r²SCAN on HSE06 geometries predicts that a defect pair of a carbon-for-oxygen substitution and a carbon-for-oxygen substitution in alpha-quartz SiO2 (space group P3221, #154) (charge -1, spin 1/2, about C1 symmetry, nucleus: O with 2 Si at 1.59 to 1.63 Å, 3.66 Å from the atom with the most spin) has an eQV_zz/h at the ¹⁷O nucleus of -5.21 MHz and a ∫(ρ↑ − ρ↓) dV over the atom's Voronoi cell of 0.016 electrons.
r²SCAN on HSE06 geometries gives Ga on Zn's site next to a vacancy of Zn in wurtzite ZnO (space group P63mc) (charge +1, spin 1, about Cs symmetry, nucleus: O with 4 Zn at 1.96 to 1.98 Å, 3.02 Å from the atom with the most spin, mean of 2 alike) an eQV_zz/h at the ¹⁷O nucleus of -0.68 MHz and a ∫(ρ↑ − ρ↓) dV over the atom's Voronoi cell of 0.041 electrons.